DFT results

## Hf4Pt2In5 (P2/m, No. 10)
DFT (PBEsol) results
atomic volume: 21 Å3/atom